Calculated properties

Ti2V3W2 (R-3m) / r2SCAN / energy of formation -0.02 eV per atom